Simulation summary

polar orthorhombic (Pca21) ZrO2 with Y on 6.25% of the cation sites, Ga on 6.25% of the cation sites and compensating vacancies on 3.12% of the O sites (stress-free, one quasi-random Zr28Y2Ga2O62 cell, single domain, axis 1 the long one and 3 along the polarization as counted from fluorite) was studied in r²SCAN+rVV10 (remark: not checked against measurements; functionals disagree widely), where its piezoelectric stress coefficient e33 equals -2.16 C m⁻².

Within r²SCAN on r²SCAN+rVV10 geometries, the reaction Si-C + H2 → Si-H + H-C of one molecule with one Si-C bond in amorphous SiOCN with 11% H (modelled as Si40O40N18C10H14) (lowest found in a search over such bonds) (remark: the same calculation in r2SCAN+rVV10 missed its lab check on reaction energies; the glass is a bond-switching model) is found to have a product-state energy with the free molecule plus empty glass as the zero of energy (negative = more stable) of -2.05 eV.

Within r²SCAN+rVV10, the removal of one surface atom as Ni(g) on O/NiAl(110) with 1.1 O atoms nm⁻² adsorbed on the originally clean surface (0.92 nm² cell) (remark: not checked against measurements; an upper bound) is found to have an E_removal (easiest site found, any ligands from the surface) of 5.32 eV.

Within HSE06 ΔSCF, a Si atom (bonded to 4 N at 1.69 to 1.81 Å; 2.9 Å from the defect's centre; 3.2 Å into the amorphous Si3N4 from the interface at the N face (000-1) of GaN) at an N vacancy (charge +1; 5.5 Å into the amorphous Si3N4 from the interface at the Ga face (0001) of GaN) in a stack of polar-oriented GaN with Si₃N₄ overlayers (remark: atoms' shifts narrowly missed their lab check; one small model of the interface; the frozen core made Si's shifts 12% too large in test molecules) is found to have a ΔBE (Si 2p, same atom, with defect minus without) of 0.70 eV.

Within HSE06 on r²SCAN geometries, a Zn atom (bonded to 4 O; 3.30 Å from the defect) at interstitial H (charge -1; as H on metal; nearest metals In at 1.9 Å, In at 1.9 Å, Ga at 3.2 Å, Ga at 3.2 Å and Zn at 3.3 Å) in InGaZnO₄ in a low-density amorphous state at 4.75 g/cm³ (remark: such values missed their lab check; a learned potential made the glass; usually not the lowest form at this charge; includes a lasting rearrangement of the glass) is found to have a C_Q(⁶⁷Zn) of 19.5 MHz.

gaseous [AlF3]2 (name: aluminium trifluoride dimer) was studied in CCSD(T)//ωB97X-D3(BJ) (remark: not checked against measurements), where its electron affinity at the fixed neutral geometry equals 0.03 eV, its EA (adiabatic, to the rearranged anion) equals 1.18 eV and its vertical photodetachment energy of the anion in its rearranged form equals 4.03 eV.

Ti on W's site beside an adatom of H in free-standing monolayer 2H-WS2 was studied in rev-vdW-DF2 (remark: the same atoms are lower as another defect; such values missed their lab check), where its (0/1-) acceptor level above the valence band equals 0.65 eV, its (0/1-) acceptor level below the conduction band equals 1.22 eV and its ε(0/-1) − E_vac equals -5.28 eV.

Within r2SCAN meta-GGA, a Zn atom (neighbours O at 1.93, 1.95, 1.96 and 2.02 Å; nearest metal Ga at 2.93 Å; 2.79 Å from the defect) at an O vacancy (charge +1; the missing O was bonded to 1 Ga and 2 Zn; nearest metals Ga at 1.8 Å, Zn at 2.0 Å, Zn at 2.7 Å, Zn at 2.8 Å and Zn at 2.8 Å) in non-crystalline Ga-Zn oxide of metal composition Ga:Zn = 1:5 (remark: a learned potential made the glass; this form is never the stable one in HSE06) is found to have a s-projected atomic spin population (PAW sphere) of -0.003 electrons, a spin-up minus spin-down p occupancy of the atom's PAW sphere of -0.003 electrons and a d-orbital spin population in the atom's PAW sphere of 0.003 electrons.

gaseous CH3CH2CHCH2 (10 Pa in 100 Pa of N2) was studied in unimolecular rate theory on CCSD(T)//PBE0-D3(BJ) (remark: the same calculation in ωB97M-V missed its lab check on main-group rates; faster routes may be missing; the program warned about an electronic state), where its log₁₀ k_uni,tot (s⁻¹), upper bound for one-step decomposition at T = 100 °C equals -25.3, its log₁₀ k_uni,tot (s⁻¹), upper bound for one-step decomposition at T = 200 °C equals -16.0, its log₁₀ k_uni,tot (s⁻¹), upper bound for one-step decomposition at T = 300 °C equals -10.0, its log₁₀ k_uni,tot (s⁻¹), upper bound for one-step decomposition at T = 400 °C equals -5.8 and its T(k_tot,upper = 0.01 s⁻¹) for one-step unimolecular decomposition equals 530 °C.

Within rev-vdW-DF2 with HSE06 band edges, Ge on Nb's site in B-Nb2O5 (C2/c) (with the pure elements as reservoirs) (remark: not checked against measurements) is found to have an energy of defect formation with the Fermi level at the gap centre of 5.36 eV and an energetically most favorable charge state, Fermi level halfway between VBM and CBM of -1 e.

Within HSE06-D3(BJ)//r²SCAN+rVV10, a full inhibitor layer of butanethiol (bound by BuSH + OH* → C4H9S* + H2O) on Cu2O(100) with 5.6 bridging OH per nm² (a model of copper's native oxide) (1.43 nm² cell, 5.6 molecules per nm²) (remark: r2SCAN+rVV10 missed its lab check on layers' densities and losses) is found to have an average ΔE of reaction per molecule of -1.57 eV and a reaction energy for refilling the vacancy left by the most weakly bound molecule of -1.73 eV.

Interstitial H in Nb (Im-3m) (in the lowest form on its migration path) was studied in GGA-PBEsol (remark: this method missed its lab check), where its relaxation volume equals 3.1 Å^3.